{"formula": "AgHg2InS4", "sg": "I-42m", "case": "uniaxially strained by +3% along [001], zero transverse strain", "xc": "r²SCAN+SOC", "energy relative to the unstrained structure [meV per atom]": 4.830, "longitudinal stress in uniaxial tension (+) or compression (−) [GPa]": 2.026}